Q: What does hybrid DFT (HSE06) give for NbMo₃Cu₂Al₆ (P3m1)?
A: The N(E) within ~0.4 eV of EF is 0.305 states/eV per atom.

Q: What does DFT (r2SCAN) give for La₅CoSn (P4/mmm)?
A: The N(E) within ~0.4 eV of EF is 1.130 states/eV per atom.